First-principles data

ordered Ba₀.₇₅Sr₀.₂₅ (Fm-3m); revPBE; D(E) averaged from about 0.4 eV below to about 0.4 eV above EF: 1.111 states/eV per atom; modulus of rigidity (Hill average): 14.39 GPa; E_VRH: 34.74 GPa; mixing enthalpy (reference states: Ba and Sr, both in space group Im-3m): 4.424 meV atom⁻¹; polycrystalline Poisson's ratio ν (Hill average): 0.207; polycrystalline longitudinal sound velocity: 3.272 km s⁻¹
defect stannite zinc indium selenide, (101) slab, 10.5 Å film; PBE+D3(BJ) (remark: doubtful: it includes the strain energy of another functional's geometry); specific surface energy: 0.60 J m-2
CsMn2P2 (I4/mmm), Cu substituting for Mn, 10% Cu; PBE; D(E) averaged from about 0.4 eV below to about 0.4 eV above EF: 0.689 states/eV per atom; spin polarization ratio near the Fermi energy: -53.41 %; M_tot per cell: 14.45 μ_B; highest spin moment of any atom: 2.214 μ_B
InAlO₃ (R-3c); PBE; mean clamped-ion dielectric constant: 4.055; static refractive index n(0) averaged over directions: 2.014
In₃P₂As (P-3m1), neutral v_P defect, 24-atom cell, from the pure elements; LAK (remark: doubtful: it includes the strain energy of another functional's geometry); formation enthalpy: -0.05 eV
Na₅SrCaP₃ (I-4m2), (100) slab, 9.9 Å film; rSCAN; conduction band minimum below the vacuum level: 2.23 eV
O1-cobalt dioxide (P-3m1), two-dimensional (2D) nanosheet, 1 layer; PBE+D3(BJ); work function: 7.64 eV
Ag₆In₈BiSb (Cm); PBEsol; volume: 22.9 Å³/atom
HfZrSi2O8 (I-4m2); revPBE (remark: doubtful: it includes the strain energy of another functional's geometry); heat of formation: -2.90 eV atom⁻¹
ordered SnS₀.₅Se₁.₅ (P2₁/m), two-dimensional (2D) nanosheet, 3 layers; PET-OMAD-S+D3(BJ) (machine-learned potential); cleavage energy: 0.61 J m-2
BP (boron phosphide) (P6₃/mmc), two-dimensional (2D) nanosheet, 1 layer; LDA; conduction band minimum below the vacuum level: 4.46 eV
Co₂PtAl (I4/mmm), (100) slab, 3.6 Å film; PBEsol; work function: 4.75 eV
Co₂B (dicobalt boride), thin film exposing the (101) face, about 8 Å thick, with C for the outermost B; optB88-vdW; work function: 4.54 eV
CuAl2-type iron distannide, (101) slab, 8.1 Å film; PBEsol (remark: not the ground state); D(E) averaged from about 0.2 eV below to about 0.2 eV above EF: 0.806 states/eV per atom; spin polarization ratio near the Fermi energy: -32.87 %; highest spin moment of any atom: 2.085 μ_B
LiMnAs (P4/nmm), (100) slab, 3.8 Å film; PBEsol (remark: not the ground state); net magnetic moment μ: 1.04 μB per atom
MgAl₂H₈ (magnesium alanate) (P-3m1), two-dimensional (2D) nanosheet, 3 layers; LDA; cleavage energy: 0.47 J m-2